Ba2Sc2(B2O5)(BO3)2 (space group C2/c), interstitial H, in the growth that favours it most / r2SCAN with HSE06 band edges / defect formation energy E^f for a mid-gap Fermi level: 1.01 eV
zirconium silicate (ZrSiO4) (space group I41/amd), P–H defect pair (P_Si–H_i) / DFT-HSE06 / metastable (+2/+1) charge transition level above the VBM: 5.53 eV / metastable (+2/+1) charge transition level below the CBM: 0.92 eV / metastable (+1/0) charge transition level above the VBM: 3.01 eV / metastable (+1/0) charge transition level below the CBM: 3.44 eV / metastable (0/−1) charge transition level above the VBM: 6.15 eV / metastable (0/−1) charge transition level below the CBM: 0.30 eV
NbAlSr4O8 (space group P21/c), H in an interstitial position / DFT-HSE06 / (+1/−1) charge transition level above the VBM: 3.83 eV / (+1/−1) charge transition level below the CBM: 0.77 eV
ScB2C2(001) surface (space group Pbam), terminated by half a plane of Sc over B2C2 / DFT-r2SCAN / surface relaxation Δz of the outer Sc atoms (relative to the slab center, outward positive): -0.21 Å
Zr5AgSn3 (space group P63/mcm), (10-11) surface, ending in Ag over Zr / DFT-r2SCAN / work function φ: 3.75 eV
lanthanum copper oxyselenide (LaCuOSe) (space group P4/nmm) / DFT-r2SCAN / ΔH_f: -2.22 eV per atom
C5H10Ag2N4S2 (space group P2/c) / r2SCAN+rVV10 / theoretical monolayer energy gap: 3.38 eV / theoretical E_g,dir (monolayer): 3.63 eV
In2AlSb3 (space group I-4m2), Sb on Al's site, in the growth that favours it most / r2SCAN+rVV10 with HSE06 band edges / defect formation energy at the valence band maximum (q = +2): 0.62 eV / defect formation energy at the valence band maximum (q = +1): 0.78 eV / defect formation energy at the valence band maximum (q = 0): 1.33 eV / defect formation energy at the valence band maximum (q = -1): 2.50 eV / defect formation energy at the valence band maximum (q = -2): 3.79 eV / defect formation energy at the valence band maximum (q = -3): 5.13 eV
K2V3O8 (space group P4bm), (100) surface, ending in K over O and VO / r2SCAN+U / surface energy σ: 0.64 J m-2
Co3BaO6(001) surface (space group C2/m), terminated by half a plane of Ba over 3 O / r2SCAN+U / surface energy σ: 1.06 J m-2
EuCo2Al9 (space group P6/mmm), (11-20) surface, ending in half a plane of Al over 2 Al and EuCo2Al3 / DFT-r2SCAN / work function φ: 4.06 eV
Cd3Mg2Se5(100) surface (space group I-4m2), terminated by Cd3Mg2Se5 over Cd3Mg2Se5, from the bulk band edges / DFT-HSE06 / conduction band minimum below the vacuum level: 4.25 eV
Sr4Nb2O9 (space group P63/m), self-trapped hole / DFT-r2SCAN / polaron self-trapping energy: 0.88 eV / E_t − E_v: 2.45 eV / distortion energy E_dist: 1.57 eV
GaTi5Sb2(100) surface (space group I4/mcm), terminated by Ti over Sb / DFT-r2SCAN / work function φ: 4.21 eV
SnAg2Sr2(001) surface (space group C2/c), terminated by half a plane of Sn over Sr / DFT-r2SCAN / work function φ: 3.12 eV
SrTiO3, Ge migration by the interstitial mechanism, tetragonal, charge +4 / CCSD(T) embedded in RPA+ (remark: r2SCAN's value in the smaller cell, where this and the later corrections are taken, differs from the larger cell's by 0.22 eV; this method missed its lab check) / 3D migration barrier: 0.73 eV
α-triphosphorus pentanitride (space group C2/c), substitutional Si on the N site, 8f (0.14, 0.36, 0.9) / r2SCAN with HSE06 band edges / unpaired-electron count n_unp at a net charge of +3: 0.00 / unpaired-electron count n_unp at a net charge of +2: 1 / unpaired-electron count n_unp at a net charge of +1: 0.00 / unpaired-electron count n_unp at a net charge of 0: 1 / unpaired-electron count n_unp at a net charge of -1: 0.00
luzonite-type Ga3InP4 (space group P-43m), interstitial P, growth conditions giving the lowest defect formation energy / r2SCAN with HSE06 band edges / defect formation energy at the valence band maximum (q = +3): 2.46 eV / defect formation energy at the valence band maximum (q = +2): 2.88 eV / defect formation energy at the valence band maximum (q = +1): 2.73 eV / defect formation energy at the valence band maximum (q = 0): 3.35 eV / defect formation energy at the valence band maximum (q = -1): 4.71 eV
Gd2GeO5 (space group P21/c), neutral O vacancy, lattice site 4e, (x, y, z) = (0.39, 0.7, 0.49), at the O-rich chemical potential / DFT-r2SCAN / defect formation enthalpy ΔH_f: 3.42 eV
V2CaBaO7(101) surface (space group Pnma), terminated by 2 O over Ca, from the bulk band edges / DFT-r2SCAN / ionisation energy: 7.26 eV
monoclinic hafnium oxide (space group P21/c), Si–vacancy defect pair (Si_Hf–V_Hf) / PBE0 (remark: Si_Hf–v_Hf(-4) may not be converged; Si_Hf–v_Hf can rearrange into a lower defect) / (−3/−4) charge transition level above the VBM: 2.18 eV
Mg2V2O7 (space group P-1), (01-1) surface, ending in O over O, from the bulk band edges / DFT-HSE06 / ionisation energy: 9.36 eV
lithium copper vanadate (LiCuVO4) (space group Imma), neutral Li vacancy, Li-rich chemical potentials / DFT-r2SCAN / defect formation enthalpy ΔH_f: 4.41 eV
YZnGe (space group P63/mmc), neutral Zn vacancy, Zn-rich / DFT-r2SCAN / defect formation enthalpy ΔH_f: 0.89 eV